DFT results

Within r²SCAN+rVV10, Cs₂MgU₂Se₆ in C2/m, no. 12 is found to have a uranium 6d density of states at the Fermi energy per eV per uranium atom of 0.056, a uranium 5f density of states at the Fermi energy per eV per uranium atom of 1.04 and a selenium 4p density of states at the Fermi energy per eV per selenium atom of 0.047.